DFT results

Compound  Case  Functional  Remark  Bond length Ru-O [Å]  Shortest bond length Ru-Ru [Å]  Longest bond length Ru-Ru [Å]  Bond length Ru-C (to the adsorbate) [Å]
Ru(0001)-(2×2) with 0.25 ML of O in hcp sites  surface Ru atom (bonded to O and 9 Ru, and to C of the adsorbate; 1.1 Å below the adsorbate-free surface's top heavy atom) beside reacted CF2 (split into CF (on Ru) and F (on Ru)), coverage = 0.99/nm2  r2SCAN+rVV10  other products may be lower  2.03  2.59  2.83  2.02